Simulation summary

Crystal & Space group & Case & Theory & Remark & Result & experiment \\
\hline
Ga$_{3}$AlAs$_{2}$Bi$_{2}$ & Cmm2 & - & HSE06 & doubtful: it includes the strain energy of another functional's geometry & enthalpy of formation -0.21 eV per atom & - \\
Hg2Zn2SSeTe2 & Fmm2 & - & r2SCAN & - & volume per atom 27.9 Å^3/atom & - \\
SnMgBa$_{4}$ & P4/mmm & - & HISS & without LO-TO splitting & highest-frequency Γ mode without LO–TO splitting 161 cm^-1 & - \\
In$_{4}$TlBr$_{3}$I$_{2}$ & C2/m & - & r2SCAN & - & volume per atom 39.1 Å^3/atom & - \\
monoclinic NbAlO$_{4}$ & C2/m & -2% biaxial strain in the (001) plane & PBEsol & - & static ε$_{r}$ 11.9 & unstrained NbAlO4 (C2/m): static permittivity = 12 (ceramic, at microwave frequency) \\
Ga5AlAs6 & P31m & - & PET-OMat-S+D3(BJ) (machine-learned potential) & - & κ$_{l}$,avg (300 K) 25.17 W/(m·K); in-plane (⊥ c) lattice thermal conductivity at 300 K 24.62 W/(m·K); c-axis phonon thermal conductivity κ$_{ph}$ at T = 300 K 26.25 W/(m·K); mean κ$_{lat}$ of the monoisotopic crystal at T = 300 K 25.52 W/(m·K) & - \\
Zn$_{2}$AgMg & I$\bar{4}$m2 & - & PET-OMat-S (machine-learned potential) & - & volume per atom 16.7 Å^3/atom & - \\
VGa$_{3}$O$_{7}$ & R3m & +2% biaxial strain in the (11-20) plane, other dimensions held & HSE06+BSE & - & binding energy E$_{b}$ of the lowest-energy direct exciton 1.630 eV; lowest bright exciton energy 3.728 eV; refractive index n at 589 nm with electron-hole interaction 2.066 & - \\
Zn$_{3}$Cd$_{3}$S$_{4}$Te$_{2}$ & P3m1 & - & PBEsol & - & minimum optical phonon frequency ω$_{min}$ at the Γ point (imaginary modes negative) 23.17 cm^-1; κ$_{l}$,avg (300 K) 6.044 W/(m·K); in-plane (⊥ c) lattice thermal conductivity at 300 K 6.832 W/(m·K); mean κ$_{lat}$ of the monoisotopic crystal at T = 300 K 6.231 W/(m·K) & - \\
OsNaRbO$_{4}$ & I$\bar{4}$ & - & r2SCAN & - & static ε$_{r}$ 4.5 & - \\
Mg$_{2}$Sb$_{3}$As & C2 & - & LDA & - & volume per atom 28.0 Å^3/atom & - \\
LuSbO$_{4}$ & I4$_{1}$/a & - & PET-OMat-S+D3(BJ) (machine-learned potential) & - & volume per atom 12.0 Å^3/atom & - \\
Bi$_{2}$Cd$_{2}$RbCs & P4mm & on the lattice of CsRbMg2Bi2 & r2SCAN & - & minimum optical phonon frequency ω$_{min}$ at the Γ point (imaginary modes negative) 11.68 cm^-1 & - \\
Ga$_{4}$BSb$_{5}$ & I$\bar{4}$ & - & HISS & - & theoretical E$_{g}$ (direct) 1.667 eV; orientationally averaged effective hole mass (harmonic average) 0.135 m_0 & - \\
In$_{2}$MgS$_{4}$ & I$\bar{4}$ & - & LDA & - & CBM effective mass 0.20 m_0 & - \\
RbCs$_{3}$S$_{2}$ & P$\bar{4}$m2 & - & r2SCAN & - & crystallographic density D$_{x}$ 3.462 g/cm^3; mean nearest-neighbour distance 3.486 Å; cell parameter a 5.708 Å; lattice parameter c 8.071 Å; mean S-site bond distance (CN = 8) 3.496 Å & - \\
Ti$_{2}$ZrO & Imma & - & HSE06 & - & theoretical VBM–CBM gap 0.00 eV & - \\
CrNi5 & F-43m & - & r2SCAN & not the ground state & crystallographic density D$_{x}$ 8.248 g/cm^3; mean nearest-neighbour distance 2.434 Å; cell parameter a 6.528 Å; mean Cr-site bond distance (CN = 16) 2.737 Å & - \\
CdZn3S3Te & P3m1 & +1.5% uniaxial strain along [1-100] & HSE06 & - & minimum optical phonon frequency ω$_{min}$ at the Γ point (imaginary modes negative) 40.40 cm^-1 & - \\
MoLi$_{3}$O$_{3}$F$_{3}$ & R3 & +2% biaxial strain in the (0001) plane, other dimensions held & DD-PBE0 & - & theoretical E$_{g}$ (direct) 7.478 eV & - \\
Al$_{2}$Ag$_{3}$Au$_{3}$ & P$\bar{6}$2m & - & optB88-vdW & doubtful: it includes the strain energy of another functional's geometry & enthalpy of formation -0.21 eV per atom & - \\
Al4PAsSb2 & P3m1 & - & rev-vdW-DF2 & - & volume per atom 26.0 Å^3/atom & - \\
GaTi$_{2}$Sb$_{3}$ & P$\bar{4}$m2 & - & r2SCAN & - & crystallographic density D$_{x}$ 7.239 g/cm^3; mean nearest-neighbour distance 2.825 Å; cell parameter a 3.820 Å; lattice parameter c 8.342 Å; mean Ti-site bond distance (CN = 9) 2.899 Å & - \\
ZnRu$_{3}$V$_{2}$ & P4/mmm & -2.4% uniaxial strain along [001] & PBEsol+DMFT & - & largest paramagnetic-state d-shell local moment at long times 0.126 μB; maximum equal-time d-shell moment 1.781 μB; m*/m$_{band}$ 1.227 & - \\